Simulation summary

RPBE run on La₄Ir₂Cl (R-3m, rhombohedral), (0001)-oriented surface finished: RPBE molecular adsorption energy of N₂ = -0.19 eV
RPBE run on ScTi₃N₄ (Cmmm, orthorhombic), (201)-oriented surface finished: RPBE molecular adsorption energy of N₂ = -0.10 eV
RPBE run on Ca₂AgSi₃ (Fmmm, orthorhombic), (111)-oriented surface finished: RPBE molecular adsorption energy of N₂ = -0.11 eV
RPBE run on Y₁₂Ni₆Bi (Im-3, cubic), (110)-oriented surface finished: RPBE molecular adsorption energy of N₂ = -2.25 eV
RPBE run on La4P3Se (Cmmm), (010) surface finished: RPBE molecular adsorption energy of N₂ = -0.08 eV
RPBE run on antiperovskite Sc₃InN (Pm-3m, cubic), (100)-oriented surface finished: RPBE molecular adsorption energy of N₂ = -3.00 eV
RPBE run on calcite-type CrBO₃, (10-14)-oriented surface finished: RPBE molecular adsorption energy of N₂ = -0.12 eV
RPBE run on Mn₆Co₅Ga (Cmmm, orthorhombic), (001)-oriented surface finished: RPBE molecular adsorption energy of N₂ = -0.19 eV
RPBE run on TiVO₃ (R-3, rhombohedral), (01-12)-oriented surface finished: RPBE molecular adsorption energy of N₂ = -0.41 eV
RPBE run on Ca₃Ag₂Al₇ (R-3m, rhombohedral), (10-11)-oriented surface finished: RPBE molecular adsorption energy of N₂ = -0.17 eV
RPBE run on TiGaSi (Cmcm, orthorhombic), (151)-oriented surface finished: RPBE molecular adsorption energy of N₂ = -0.46 eV
RPBE run on Ca₂Rh₃Si (R-3m, rhombohedral), (10-11)-oriented surface finished: RPBE molecular adsorption energy of N₂ = -0.89 eV